Crystal  System  Theory  Remark  Result
interstitial-type O defect near the boundary of non-crystalline HfO<sub>2</sub> on non-crystalline InGaZn<sub>4</sub>O<sub>7</sub>  d = 0.5 Å from interface 1 into a-InGaZn<sub>4</sub>O<sub>7</sub>, bonding: 2 O (q = +2), 2 Hf + 1 Zn (q = -2)  r2SCAN  one site in one model; a metastable level in HSE06; the glass itself may hold the carrier; the defect moves or rebonds away from this site; the same calculation in HSE06 missed its lab check  (0/-1) charge transition level above the a-InGaZn<sub>4</sub>O<sub>7</sub> VBM 0.99 eV
N-on-O substitutional defect near the amorphous Al<sub>2</sub>O<sub>3</sub>/amorphous InGaZn<sub>4</sub>O<sub>7</sub> heterointerface  distance to interface 1 = 1.0 Å, in a-InGaZn<sub>4</sub>O<sub>7</sub>, nearest neighbors 1 × Al, 2 × Ga, 1 × Zn  HSE06  one site in one model; a metastable level; a nearby site is lower; a lower state of another sort isn't counted; includes a wider rearrangement of the stack; not converged with the cell's size; an unsure charge correction; this method missed its lab check  (+5/+4) charge transition level above the a-InGaZn<sub>4</sub>O<sub>7</sub> VBM 1.20 eV; conduction band minimum of amorphous InGaZn<sub>4</sub>O<sub>7</sub> minus the (+5/+4) charge transition level 1.28 eV; (+5/+4) charge transition level above the a-Al<sub>2</sub>O<sub>3</sub> VBM 1.02 eV; conduction band minimum of amorphous Al<sub>2</sub>O<sub>3</sub> minus the (+5/+4) charge transition level 4.42 eV